DFT results

Si-terminated PtSi(011) surface with one Si atom at 3.1 Å depth replaced by Nb, axis convention b < a < c, Nb relaxes away from the substitutional site
functional: rev-vdW-DF2
remark: this method missed its lab check on pure metals
formation energy of substitutional Nb on the Si site (referenced to the elemental solids): 1.49 eV
segregation energy E_seg with respect to the same type of site at a depth of 5.1 Å (negative if this site is favoured): -0.39 eV